First-principles data

compound  system  functional  remark  shortest bond length Ir-Ir [Å]  longest bond length Ir-Ir [Å]  bond length Ir-I (to the adsorbate) [Å]
uncovered (111) face of iridium  surface Ir atom (bonded to 9 Ir, and to I of the adsorbate; 0.1 Å above the adsorbate-free surface's top heavy atom; one of 2 alike) beside intact adsorbed SiH2I2, adsorption density 0.98 nm⁻²  r²SCAN+rVV10  at best metastable, as a reacted form is lower  2.69  2.75  2.72